Computed values

| formula | space group | case | method | DOS near EF (about ±0.4 eV) [states/eV per atom] |
|---|---|---|---|---|
| Ti5Nb | P6/mmm, No. 191 | Nb_Ti^0 (14-fold site), 36-atom cell | r2SCAN+SOC | 1.177 |